[scalar-relativistic r2SCAN] F–Ga pair (neutral atoms, isolated), lowest electronic state found, spin-unrestricted: S² expectation value at an internuclear distance of 1 Å = 0.00, S² expectation value at an internuclear distance of 1.1 Å = 0.00, S² expectation value at an internuclear distance of 1.2 Å = 0.00, S² expectation value at an internuclear distance of 1.3 Å = 0.00, S² expectation value at an internuclear distance of 1.4 Å = 0.00, S² expectation value at an internuclear distance of 1.5 Å = 0.00
[LDA] wz-Al₀.₆₇Sc₀.₃₃N with a cation-site Ga concentration of 16.7%, (0001) film at -2% biaxial strain, one quasi-random Al24Sc16Ga8N48 cell (remark: the same calculation in r2SCAN+rVV10 missed its lab check): kt2 (electromechanical coupling) = 10.3 %